DFT results

r²SCAN gives a Σ17(410) grain boundary in Cu with S for its roomy atom a segregation energy normalised per defect of -1.08 eV, a γGB of 0.323 J/m², a GB excess volume of 0.982 angstrom and an area-specific resistance (ASR) of 0.7663 fΩ m².
PET-MAD (a learned potential) predicts that a (10-15) grain boundary in Ru with interstitial O at site 1 has a segregation energy normalised per defect of -1.84 eV and a GB excess volume of 0.427 angstrom.
r²SCAN predicts that a (11-22) grain boundary in Ru with interstitial S at site 2 has a segregation energy normalised per defect of 0.0604 eV, a γGB of 0.825 J/m², a GB excess volume of 0.867 angstrom and an area-specific resistance (ASR) of 0.7565 fΩ m².
PET-MAD (a learned potential) gives Mo Σ5(210) GB + C_i (site 1) + C_i (site 2) a segregation energy normalised per defect of -2.15 eV, a γGB of -1.16 J/m² and a GB excess volume of 0.494 angstrom.